First-principles data

| formula | functional | remark | result |
|---|---|---|---|
| one Sr atom on free-standing pristine monolayer 1H-NbS2 | r2SCAN+rVV10 on rev-vdW-DF2 geometries | not checked against measurements; noisy, as this method makes the sheet falsely magnetic | penetration barrier through the sheet from the landing site 6.53 eV |
| one Pt atom on a free-standing trigonal-prismatic (1H) WSe2 monolayer with two adjacent Se top-bottom pairs missing | HSE06+rVV10 on r2SCAN+rVV10 geometries | not checked against measurements; leaving the opening costs more | penetration barrier through the sheet from the landing site 0.84 eV |
| one Cr atom on free-standing monolayer 1H-WSe2 with two neighbouring Se vacancies in the upper face | rev-vdW-DF2 on r2SCAN+rVV10 geometries | not checked against measurements; assumes that the spin changes freely | through-layer migration barrier for an atom landing on the upper face, relative to its landing site 2.59 eV; bottom-to-top penetration barrier (Eb) from the as-landed adsorbed state 0.91 eV |
| one Fe atom on free-standing monolayer 1H-WSe2 with one Se vacancy in the upper face | HSE06+rVV10 on r2SCAN+rVV10 geometries | not checked against measurements; assumes that the spin changes freely | through-layer migration barrier for an atom landing on the upper face, relative to its landing site 3.42 eV; bottom-to-top penetration barrier (Eb) from the as-landed adsorbed state 1.20 eV |
| one Re atom on free-standing graphene with a divacancy whose 4 rim atoms each carry one H | HSE06+rVV10 on r2SCAN+rVV10 geometries | not checked against measurements; a trap on the path costs more to leave; the highest hop lies on one face, not in the crossing; assumes that the spin changes freely; leaving the opening costs more | penetration barrier through the sheet from the landing site 0.35 eV |
| one Cu atom on a free-standing octahedral (1T) TiS2 monolayer missing one S atom from the upper face and a nearest S atom from the lower face | r2SCAN+rVV10 | not checked against measurements; the empty opening is metastable; a trap on the path costs more to leave; assumes that the spin changes freely | penetration barrier through the sheet from the landing site 0.70 eV |
| single Zn atom on S-deficient freestanding monolayer 1T-ZrS2, one S atom removed from the top surface | HSE06+rVV10 on r2SCAN+rVV10 geometries | not checked against measurements; assumes that the spin changes freely | through-layer migration barrier for an atom landing on the upper face, relative to its landing site 1.86 eV; bottom-to-top penetration barrier (Eb) from the as-landed adsorbed state 0.52 eV |
| unsupported single-layer h-BN containing one B monovacancy (V_B) with a single Br atom on it | r2SCAN+rVV10 | r2SCAN+rVV10 missed the one such barrier measured; the atom probably desorbs more easily than it passes | penetration barrier through the sheet from the landing site 2.61 eV |
| Ru adatom on a free-standing 1H-MoS2 monolayer with a single top-side S vacancy, biaxially stretched by 2% | r2SCAN+rVV10 | not checked against measurements; from below, a trap on the path costs more to leave; assumes that the spin changes freely | through-layer migration barrier for an atom landing on the upper face, relative to its landing site 3.23 eV; bottom-to-top penetration barrier (Eb) from the as-landed adsorbed state 1.28 eV |
| Sb single atom on free-standing 1L h-BN with a four-atom vacancy cluster (one N plus three neighbours) terminated by 6 H, one per rim atom | RPBE on r2SCAN+rVV10 geometries | not checked against measurements; assumes that the spin changes freely | penetration barrier through the sheet from the landing site 2.56 eV |
| single Ta atom on suspended single-layer GaSe with one V_Se in the top face | rev-vdW-DF2 on r2SCAN+rVV10 geometries | not checked against measurements; the atom pulls one of the sheet's from its place; a trap on the path costs more to leave; from below, a trap on the path costs more to leave; leaving the opening costs more | through-layer migration barrier for an atom landing on the upper face, relative to its landing site 0.25 eV; bottom-to-top penetration barrier (Eb) from the as-landed adsorbed state 0.53 eV |
| single Ir atom on free-standing ML 1H-MoS2 with an in-plane S divacancy, both vacancies in the top face at adjacent sites | r2SCAN+rVV10 | not checked against measurements; the highest hop lies on one face, not in the crossing | through-layer migration barrier for an atom landing on the upper face, relative to its landing site 3.49 eV; bottom-to-top penetration barrier (Eb) from the as-landed adsorbed state 1.37 eV |